GdPtBi (F-43m), neutral Bi interstitial, 24-atom cell, from the pure elements
functional: SevenNet-0 (machine-learned potential)
energy of formation: 2.3 eV

ordered In0.25Ga0.75P (R3m, #160), neutral V_In defect, 32-atom cell, μ_i = μ_i(pure element)
functional: revPBE+D3(BJ)
remark: doubtful: it includes the strain energy of another functional's geometry
energy of formation: 3.1 eV

ordered Hf0.5Zr0.5Se1.5Te0.5 (P3m1, #156), neutral V_Se defect (site 3 of 3), 24-atom cell, μ_i = μ_i(pure element)
functional: vdW-DF-C09
remark: doubtful: it includes the strain energy of another functional's geometry
energy of formation: 4.1 eV

Mo2TiWTe8 (Cm, #8), neutral V_Mo defect, 24-atom cell, μ_i = μ_i(pure element)
functional: rVV10
energy of formation: 2.5 eV

ordered Mg0.75Cd0.25S (Pm-3m, #221), neutral V_S defect (next to 6 Mg), 32-atom cell, μ_i = μ_i(pure element)
functional: r²SCAN
remark: doubtful: it includes the strain energy of another functional's geometry
energy of formation: 4.8 eV

SbSeI (antimony selenoiodide) (Pnma, #62), neutral V_I defect, 24-atom cell, μ_i = μ_i(pure element)
functional: PBE+D3(BJ)
energy of formation: 2.3 eV

ordered MoS1.5Se0.5 (Pmn21, #31), neutral V_S defect (site 1 of 3), 24-atom cell, μ_i = μ_i(pure element)
functional: PBE+D3(BJ)
energy of formation: 3.4 eV

Si6Sn3GeC2 (P3), neutral Si vacancy (site 2 of 2), 36-atom cell, from the pure elements
functional: PBEsol
energy of formation: 3.0 eV

Al8BC5 (R-3m, #166), neutral N_i defect, 42-atom cell, μ_i = μ_i(pure element)
functional: PBEsol
energy of formation: -1.3 eV

NiCoSi4 (R-3m, #166), neutral V_Ni defect, 24-atom cell, μ_i = μ_i(pure element)
functional: PBEsol
energy of formation: 2.8 eV

Ga2InN3 (P63mc, #186), neutral V_N defect (next to 1 Ga and 3 In), 36-atom cell, μ_i = μ_i(pure element)
functional: PBE
remark: doubtful: it includes the strain energy of another functional's geometry
energy of formation: 1.1 eV

gamma-indium(III) selenide (P61, #169), neutral V_Se defect (site 1 of 3), Se-rich limit, 30-atom supercell
functional: PET-MAD-S 1.6 (machine-learned potential)
energy of formation: 1.8 eV

PtTi2Ba4O10 (Cmce, #64), neutral H_i defect, 34-atom cell, μ_i = μ_i(pure element)
functional: PBEsol
energy of formation: 0.6 eV

Pd2Zn (Pnma), neutral Pd vacancy (site 1 of 2), 24-atom cell, Pd-rich
functional: PBEsol
remark: doubtful: it includes the strain energy of another functional's geometry
energy of formation: 1.9 eV

ordered MoS0.25Se0.25Te1.5, neutral V_Mo defect (next to 2 Mo, 1 S and 5 Te) in a sheet, 24-atom cell, μ_i = μ_i(pure element)
functional: PET-OMat-S (machine-learned potential)
energy of formation: 1.7 eV

α-yttrium dicarbide, neutral V_C defect, C-rich limit, 24-atom supercell
functional: r²SCAN
energy of formation: 0.6 eV

ZrN (P63/mmc), neutral N vacancy, 36-atom cell, N-rich
functional: PET-OMat-S (machine-learned potential)
energy of formation: 3.4 eV

ZnCd4MgS6 (P3m1, #156), neutral V_S defect (site 2 of 6), 36-atom cell, μ_i = μ_i(pure element)
functional: r²SCAN
energy of formation: 2.9 eV

Hf2CSn MAX phase (P63/mmc, #194), neutral V_Hf defect, 32-atom cell, μ_i = μ_i(pure element)
functional: LAK
remark: doubtful: it includes the strain energy of another functional's geometry
energy of formation: 3.3 eV

HfTiCN (R3m, #160), neutral V_Ti defect, 28-atom cell, μ_i = μ_i(pure element)
functional: LAK
remark: doubtful: it includes the strain energy of another functional's geometry
energy of formation: 4.9 eV

SiGe5 (I-4m2, #119), neutral V_Ge defect (site 3 of 3), Ge-rich limit, 30-atom supercell
functional: PBE
remark: doubtful: it includes the strain energy of another functional's geometry
energy of formation: 2.3 eV

alpha-Pd3Mg (I4/mmm, #139), neutral V_Pd defect (site 2 of 3), Pd-rich limit, 32-atom supercell
functional: PBE
energy of formation: 1.3 eV

Cu2GaScO4 (P-3m1), neutral O vacancy (next to 1 Cu), 32-atom cell, from the pure elements
functional: PBEsol
energy of formation: 5.6 eV

MnS (manganese sulfide) (R-3m, #166), neutral B_i defect, Mn-rich limit, 28-atom supercell
functional: SevenNet-l3i5 (machine-learned potential)
energy of formation: 2.0 eV

1T-titanium diselenide, neutral Li_i defect, (0001) biaxial strain ε = -3.6%, 27-atom cell, Ti-rich limit
functional: PBE+D3(BJ)
energy of formation: -1.6 eV

Si2CGe (R3m, #160), neutral Si_C defect (next to 3 Ge and 1 Si), 32-atom cell, μ_i = μ_i(pure element)
functional: MACE-MPA-0 (machine-learned potential)
remark: doubtful: it includes the strain energy of another functional's geometry
energy of formation: -0.1 eV

TiPBr (P3m1, #156), neutral Ti_P defect, 27-atom cell, μ_i = μ_i(pure element)
functional: LDA
remark: doubtful: it includes the strain energy of another functional's geometry
energy of formation: 1.3 eV

ordered Sn0.5Si0.5C (P3m1, #156), neutral V_Sn defect (site 3 of 3), 36-atom cell, μ_i = μ_i(pure element)
functional: PBE
remark: doubtful: it includes the strain energy of another functional's geometry
energy of formation: 4.8 eV

TaWS4 (P-3m1, #164), neutral V_Ta defect, 48-atom cell, μ_i = μ_i(pure element)
functional: PET-MAD-S 1.6 (machine-learned potential)
remark: doubtful: it includes the strain energy of another functional's geometry
energy of formation: 5.5 eV

matlockite-type BaFCl (P4/nmm), neutral Ba vacancy, 24-atom cell, from the pure elements
functional: r²SCAN
remark: doubtful: it includes the strain energy of another functional's geometry
energy of formation: 12.6 eV

Sb2Te3 (antimony telluride), neutral V_Te defect (3-fold site) in a sheet, -2% in-plane biaxial strain, 45-atom supercell, Sb-rich conditions
functional: RPBE
remark: doubtful: it includes the strain energy of another functional's geometry
energy of formation: 0.9 eV

HfSeTe (P3m1), neutral Hf vacancy, 27-atom cell, from the pure elements
functional: optB88-vdW
remark: doubtful: it includes the strain energy of another functional's geometry
energy of formation: 4.3 eV